DFT results

Crystal  Case  Method  Remark  Result
melt-quenched amorphous InGaZnO4 (quench rate 270 K/ps)  In atom (neighbours O at 2.02, 2.06, 2.12 and 2.13 Å; H at 2.06 Å; nearest metal Zn at 3.27 Å; 2.06 Å from the defect) at an O vacancy holding one H (charge 0; as H on metal; the missing O was bonded to 1 In, 1 Ga and 1 Zn; nearest metals Ga at 1.3 Å, Zn at 2.2 Å, In at 2.3 Å, In at 3.1 Å and Ga at 3.5 Å)  HSE06 on r²SCAN geometries  a learned potential made the glass; it may ionize in a larger cell; this form is never the stable one in HSE06  s contribution to the local spin moment in the PAW sphere 0.010 electrons; p component of the local spin magnetization in the PAW sphere 0.012 electrons; local d spin magnetization in the PAW sphere 0.006 electrons
amorphous In-Ga-Zn-O (In:Ga:Zn = 3:1:2)  Ga atom (neighbours O at 1.85, 1.87 and 1.89 Å; nearest metal Zn at 2.89 Å; 1.78 Å from the defect) with the most spin in its sphere at an O vacancy with one H 3.6 Å away (charge 0; as H on metal; the missing O was bonded to 3 In and 1 Ga; the metals nearest to the vacant site are Zn at 1.7 Å, Ga at 1.8 Å, In at 2.5 Å, Zn at 2.9 Å and Zn at 3.5 Å)  DFT-r2SCAN  a learned potential made the glass; this form is never the stable one in HSE06  s contribution to the local spin moment in the PAW sphere 0.080 electrons; p component of the local spin magnetization in the PAW sphere 0.092 electrons; local d spin magnetization in the PAW sphere 0.011 electrons
amorphous In-Zn oxide (In:Zn = 1:5)  In atom (neighbours O at 2.18, 2.18, 2.19, 2.19, 2.21 and 2.27 Å; nearest metal Zn at 3.11 Å; 6.16 Å from the defect) at an O vacancy holding one H (charge 0; as H on metal; the missing O was bonded to 1 In and 3 Zn; nearest metals Zn at 1.9 Å, Zn at 2.2 Å, Zn at 2.2 Å, In at 2.7 Å and Zn at 3.1 Å)  HSE06 on r²SCAN geometries  a learned potential made the glass; it may ionize in a larger cell; this form is never the stable one in HSE06  s contribution to the local spin moment in the PAW sphere 0.002 electrons; p component of the local spin magnetization in the PAW sphere 0.001 electrons; local d spin magnetization in the PAW sphere 0.001 electrons
a-GaZnO (Ga:Zn = 5:1)  Zn atom (neighbours O at 1.90, 1.93, 1.95 and 2.36 Å; H at 1.74 Å; nearest metal Ga at 2.96 Å; 1.74 Å from the defect) at an O vacancy holding two H (charge +1; as two H on metals; the missing O was bonded to 2 Ga and 1 Zn; nearest metals Ga at 1.8 Å, Ga at 2.2 Å, Zn at 2.3 Å, Ga at 2.9 Å and Ga at 3.2 Å)  DFT-r2SCAN  a learned potential made the glass; the structure isn't a minimum in HSE06; this form is never the stable one in HSE06  s contribution to the local spin moment in the PAW sphere -0.008 electrons; p component of the local spin magnetization in the PAW sphere 0.024 electrons; local d spin magnetization in the PAW sphere 0.071 electrons
amorphous In-Ga-Zn-O (In:Ga:Zn = 4:2:3)  H atom (neighbours In at 2.08 Å (which has 4 O), In at 2.13 Å (5 O), In at 2.15 Å (5 O); nearest O at 2.58 and 2.73 Å) at an O vacancy holding one H (charge 0; as H on metal; the missing O was bonded to 3 In; nearest metals In at 2.0 Å, In at 2.0 Å, In at 2.3 Å, Zn at 2.8 Å and Zn at 3.0 Å)  HSE06 on r²SCAN geometries  a learned potential made the glass; it may ionize in a larger cell; this form is never the stable one in HSE06  s contribution to the local spin moment in the PAW sphere 0.034 electrons
amorphous In-Ga-Zn-O (In:Ga:Zn = 1:1:4)  In atom (neighbours O at 2.17, 2.19, 2.22, 2.22, 2.35 and 2.54 Å; H at 2.13 Å; nearest metal Zn at 3.09 Å; 2.12 Å from the defect) at an O vacancy with one H 2.3 Å away (charge 0; as H on metal; the missing O was bonded to 1 In and 3 Zn; the metals nearest to the vacant site are Zn at 1.7 Å, Zn at 1.8 Å, Zn at 1.8 Å, In at 2.3 Å and Ga at 3.6 Å)  LAK on r²SCAN geometries  a learned potential made the glass; it may ionize in a larger cell; this form is never the stable one in HSE06  s contribution to the local spin moment in the PAW sphere 0.004 electrons; p component of the local spin magnetization in the PAW sphere 0.007 electrons; local d spin magnetization in the PAW sphere 0.003 electrons
amorphous In-Ga-Zn-O (In:Ga:Zn = 1:2:1)  Zn atom (neighbours O at 1.87, 1.93 and 1.93 Å; nearest metal Ga at 3.13 Å; 2.02 Å from the defect) at an O vacancy with two H 2.4 and 2.7 Å away (charge +1; as H2; the missing O was bonded to 1 In, 1 Ga and 1 Zn; the metals nearest to the vacant site are Ga at 2.0 Å, Zn at 2.0 Å, In at 2.9 Å, Ga at 3.1 Å and Ga at 3.2 Å)  LAK on r²SCAN geometries  a learned potential made the glass; this form is never the stable one in HSE06  s contribution to the local spin moment in the PAW sphere 0.016 electrons; p component of the local spin magnetization in the PAW sphere 0.026 electrons; local d spin magnetization in the PAW sphere 0.014 electrons
a-GaZnO (Ga:Zn = 1:2)  O atom (neighbours Ga at 1.82 Å (which has 4 O), Ga at 1.84 Å (4 O), Zn at 1.96 Å (3 O); 2.49 Å from the defect) at an O vacancy with one H 2.9 Å away (charge 0; as H on metal; the missing O was bonded to 1 Ga and 3 Zn; the metals nearest to the vacant site are Zn at 1.7 Å, Zn at 1.9 Å, Ga at 3.4 Å, Zn at 3.4 Å and Ga at 3.6 Å)  HSE06 on r²SCAN geometries  a learned potential made the glass; this form is never the stable one in HSE06  s contribution to the local spin moment in the PAW sphere 0.005 electrons; p component of the local spin magnetization in the PAW sphere 0.023 electrons